{"compound": "a-InGaZnO4 at a low density of 5.53 g/cm³", "system": "O atom (bonded to 1 Ga and 2 Zn; to 1 Ga and 3 Zn without the defect; 3.54 Å from the defect) at an O vacancy (charge +2; the missing O was bonded to 1 Ga and 3 Zn; nearest metals Ga at 2.3 Å, Zn at 2.6 Å, Zn at 3.1 Å, Zn at 3.5 Å and Ga at 3.6 Å)", "method": "DFT-r2SCAN", "remark": "such values missed their lab check; a learned potential made the glass", "nuclear quadrupole coupling constant C_Q of ¹⁷O [MHz]": -3.28, "EFG tensor asymmetry": 0.81}